First-principles data

Crystal; Case; Functional; Remark; Core-level Zr 3d binding-energy shift (relative to the mean line inside the orthorhombic Hf0.5Zr0.5O2 without the defect) [eV]
interface model of orthorhombic Hf0.5Zr0.5O2(100) on a-SiO2; "Zr atom (bonded to 6 O at 2.07 to 2.59 Å; 2.0 Å from the defect's centre; 6.1 Å into the orthorhombic Hf0.5Zr0.5O2 from the interface) at an O vacancy (charge -2; 4.5 Å into the orthorhombic Hf0.5Zr0.5O2 from the interface) in a stack"; HSE06 ΔSCF; "atoms' shifts narrowly missed their lab check; one small model of the interface; the alloy is an ordered stand-in"; -2.56